We ran r²SCAN on the Ti_Mo-B_i pair in Mo [Im-3m] (108 atoms in the defect-free supercell) (remark: not checked against measurements; the interaction reaches far, so further shells and periodic images may matter) and found that its binding energy (of the most stable configuration found, positive if they attract) is 0.098 eV. When the Mo_Cu–Ti_Cu defect pair in Cu [Fm-3m] (cell with 108 lattice sites, actual separation 4.41 Å, nominal site separation 4.37 Å, 2 mutual host neighbours) is calculated with PBEsol on rescaled r2SCAN geometries (remark: the same calculation in r2SCAN missed its lab check on indium's pairs in Cu and Ag; the interaction reaches far, so further shells and periodic images may matter), the binding energy (positive if they attract) is 0.177 eV.